First-principles data

Within DFT (r2SCAN), a SmFe4Co(21-31) slab in P-6m2, hexagonal is found to have a surface formation energy of 2.0 J m-2. Within r2SCAN+rVV10, a half-Heusler NbFeSb(331) slab (no spin) (remark: may be polar) is found to have a surface formation energy of 2.5 J m-2. Within DFT (r2SCAN), a CoNi8(01-13) slab in P-3m1, trigonal is found to have a surface formation energy of 2.1 J m-2. a Cd5Se4S(100) slab in I-4m2, tetragonal was studied in DFT (r2SCAN), where its surface formation energy equals 0.4 J m-2. a Fe10AlB3(311) slab in Fm-3m, cubic was studied in DFT (r2SCAN), where its surface formation energy equals 2.5 J m-2. Within DFT (r2SCAN), the (010) surface plane of CaGaO(BO3) in Ccc2, orthorhombic is found to have a surface formation energy of 0.4 J m-2. an olivine-type Ca2SiS4(100) slab was studied in DFT (r2SCAN), where its surface formation energy equals 0.6 J m-2. Within DFT (r2SCAN), a Li2BaMg(PO4)2(10-11) slab in P-3, trigonal is found to have a surface formation energy of 0.8 J m-2. Within r2SCAN+rVV10, the (100) surface of Sr3Rh2Sb2 in Pbcm is found to have a surface formation energy of 0.9 J m-2. Within r2SCAN+rVV10, an A15 Nb3Te(321) slab is found to have a surface formation energy of 2.1 J m-2. a Ta18CdGe11(001) slab in C2, monoclinic was studied in DFT (r2SCAN), where its surface formation energy equals 1.8 J m-2. Within DFT (r2SCAN), an AgZn2AlS4(101) slab in I-42m, tetragonal is found to have a surface formation energy of 0.6 J m-2. Within DFT (r2SCAN), a HoGa2(0001) slab in P6/mmm, hexagonal is found to have a surface formation energy of 1.6 J m-2. Within r2SCAN+rVV10, the (11-1) surface of Zr5N2 in C2/c is found to have a surface formation energy of 2.2 J m-2. a KAlTe2(301) slab in I4/mcm, tetragonal was studied in DFT (r2SCAN), where its surface formation energy equals 0.3 J m-2. a LaGaTe2(001) slab in Pmc2_1, orthorhombic was studied in DFT (r2SCAN), where its surface formation energy equals 0.5 J m-2. Within DFT (r2SCAN), the (110) surface of LiCN in Pnma is found to have a surface formation energy of 0.2 J m-2. Within DFT (r2SCAN), a TlPd3O4(211) slab in Fm-3m, cubic (remark: may be polar) is found to have a surface formation energy of 1.4 J m-2. Within r2SCAN+rVV10, the (11-1) surface of Cd4GeSe6 in Cc is found to have a surface formation energy of 0.4 J m-2. Within DFT (r2SCAN), a K3As2Te4(100) slab in C2/c, monoclinic is found to have a surface formation energy of 0.2 J m-2. Within DFT (r2SCAN), a PdTl2(101) slab in I4/mcm, tetragonal is found to have a surface formation energy of 0.5 J m-2. The (101) surface of SrPdIn in Pnma was studied in r2SCAN+rVV10, where its surface formation energy equals 0.8 J m-2. Within r2SCAN+U+rVV10, a Ti2VO4(011) slab in Fdd2, orthorhombic is found to have a surface formation energy of 1.8 J m-2. Within r2SCAN+rVV10, the (22-1) surface of CrTe16Se7O56 in Cm (no spin) is found to have a surface formation energy of 0.5 J m-2. Within DFT (r2SCAN), a LiNb2O5(110) slab in Cmcm, orthorhombic is found to have a surface formation energy of 0.8 J m-2. Within r2SCAN+rVV10, an AgAlSnTe4(101) slab in I-4, tetragonal (remark: may be polar) is found to have a surface formation energy of 0.5 J m-2. Within DFT (r2SCAN), a Ta6Ni7(0001) slab in R-3m, rhombohedral is found to have a surface formation energy of 2.4 J m-2. a Cd2BeO3(100) slab in Cmc2_1, orthorhombic was studied in DFT (r2SCAN), where its surface formation energy equals 0.9 J m-2. Within DFT (r2SCAN), a Ba7LuW8O32(103) slab in I-4, tetragonal is found to have a surface formation energy of 0.5 J m-2. an orthorhombic perovskite CaVO3(110) slab was studied in DFT (r2SCAN) (remark: perhaps lowered by a distortion), where its surface formation energy equals 1.1 J m-2. Within r2SCAN+rVV10, the (10-1) surface of Si24OSe47 in P1 is found to have a surface formation energy of 0.1 J m-2. The (102) surface of ZrPt2Si2 in I4/mmm was studied in DFT (r2SCAN), where its surface formation energy equals 1.3 J m-2.